The (0001) surface of RhCu3Ga3 (P63/m) (4.1 Å film) was studied in HSE (remark: doubtful: it includes the strain energy of another functional's geometry), where its specific surface energy equals 1.10 J/m^2.